First-principles data

Si0.5Ge0.5(100)-(2×1), with one Cl on each dimer atom, etch step (*Ge)(*Si)SiCl2 + Cl(g) → (*Si)SiCl3 + *Ge• (Cl• breaking the Si-Ge back bond, from the Si side; once the site has reacted with 1 Cl2), 1.22 nm² cell
functional: r²SCAN+rVV10
remark: includes the strain of a crowded layer; its electronic state is in doubt; one random arrangement of the alloy
length of the new Si-Cl bond in the product: 2.05 Å

oxygen vacancy complexed with NH in the vicinity of the SiO2/InGaZnO4 interface (both amorphous, model 2), in the amorphous SiO2, 5.7 Å away from interface 1
functional: HSE06
remark: one site in one model; not checked against measurements
binding energy (positive if bound) relative to a free NH radical (charge 0 before and after): 5.83 eV
binding energy (positive if bound) relative to a free NH radical (Fermi level at the VBM of amorphous InGaZnO4): 2.54 eV
binding energy (positive if bound) relative to a free NH radical (Fermi level at mid-gap of amorphous InGaZnO4): 5.17 eV
binding energy (positive if bound) relative to a free NH radical (Fermi level at the CBM of amorphous InGaZnO4): 5.83 eV

a-Al2O3 (7.2 OH/nm²), Cl atom (in C3H7Cl2Si; bonded to Si; one of 2 alike) of reacted Si(nPr)Cl3 (split into C3H7Cl2Si (on O) and Cl (with no bond to the surface)), adsorbate coverage of 0.90 per nm²
functional: r²SCAN ΔSCF on r²SCAN+rVV10 geometries
remark: its lab check passed, but had no case like this; one small patch, and a learned potential made the glass; the surface is metastable, as it has a lower form; other products may be lower
core-level Cl 2p3/2 binding energy (from the vacuum level of the adsorbate-free surface, calibrated to one measured line): 205.30 eV

low-density a-InGaZnO4 model with ρ = 5.24 g·cm⁻³, Ga atom (bonded to 4 O; 3.16 Å from the defect) at an O vacancy holding one H (charge -1; as H on metal; the missing O was bonded to 2 Ga and 1 Zn; nearest metals Ga at 2.0 Å, Ga at 2.2 Å, In at 2.6 Å, Zn at 2.6 Å and Ga at 3.3 Å)
functional: HSE06 on r²SCAN geometries
remark: such values missed their lab check; a learned potential made the glass; it may ionize in a larger cell; metals trap two of the electrons, and in HSE06 such forms are almost never as stable as charge +1; the sign means little, as η is near 1
quadrupole coupling C_Q of ⁷¹Ga: 17.3 MHz

gaseous NHF, name: fluorohydridonitrogen
functional: B2GP-PLYP-D3(BJ)//ωB97X-D3(BJ)
remark: not checked against measurements
vertical ionization energy: 12.18 eV
vertical electron affinity: 0.41 eV
adiabatic electron affinity (the anion is in loosely held pieces): 1.34 eV
anion vertical detachment energy (the anion is in loosely held pieces): 4.22 eV

Si-terminated HfSi(210) (lattice parameters b < c < a) covered with atomic bromine, slab cell with a surface area of 1.07 nm²
functional: optB88-vdW//rev-vdW-DF2
remark: not checked against measurements
mean formation energy per adsorbate (7.5 per nm², against Br2(g)): -1.92 eV
mean formation energy per adsorbate (8.4 per nm², against Br2(g)): -1.78 eV
mean formation energy per adsorbate (9.4 per nm², against Br2(g)): -1.61 eV

[Al(CH3CH(CH2)CH3)2(acac)](ad) → [Al(CH3CH(CH2)CH3)(acac)](ad) + CH3CH(CH2)CH3(ad) on IrAl(110) (Al/Ir termination), acac: acetylacetonate
functional: RPBE//rev-vdW-DF2
remark: DFT didn't follow the whole path; the reactant is unbound in this method, so this means little
activation barrier from the adsorbed reactant: 0.69 eV

gaseous Mo(NH2)6
functional: PBE0-D3(BJ)
dipole moment: 0.00 D
HOMO energy: -6.31 eV
calculated HOMO-LUMO gap: 4.41 eV
zero-point energy: 414.4 kJ/mol
standard entropy at 298 K: 406 J/(mol K)
harmonic wavenumber of the strongest infrared band: 498 cm-1